## 1L WSe2 on a Ti(11-20) electrode
r2SCAN+rVV10 with HSE06 band edges results
remark: the sheet didn't stay whole; this method failed a lab check: a barrier's change between two contacts, against spectra
electron injection barrier: 0.669 eV
hole injection barrier: 1.08 eV

## MnSb(10-10) (P63/mmc) covered by In(101) (I4/mmm)
r2SCAN+rVV10 results
work of separation (WoS): 0.978 J/m²
minimum interfacial distance: 2.77 Å
ΔΦ (In relative to MnSb): -0.676 eV

## Na3CuTa4O12 (space group Pm), (011) surface plane
r2SCAN results
remark: perhaps lowered by a distortion
surface formation energy: 1.28 J/m²

## Zn2SnO4 (space group P4122)
r2SCAN results
cell volume per atom: 11.6 Å^3/atom

## film of NbC on GaP(100)
r2SCAN results
interfacial energy per unit area (γ_int): 0.552 J/m²

## Fm-3m TiC(100) on Fm-3m SrS(100)
r2SCAN+rVV10 results
minimum interfacial distance: 2.82 Å
interface dipole potential: 1.06 eV

## CdCN2(11-20) (R-3m)/Ba2MgWO6(110) (Fm-3m) interface
r2SCAN+rVV10 with HSE06 band edges results
valence band discontinuity ΔE_v (positive if higher in CdCN2): 1.66 eV
conduction band discontinuity ΔE_c (positive if higher in CdCN2): 0.965 eV

## Sc2Te3(001) (Fddd) covered by SrF2(110) (Fm-3m)
r2SCAN+rVV10 results
work of separation (WoS): 0.628 J/m²
minimum interfacial distance: 1.95 Å
interface dipole potential: -2.57 eV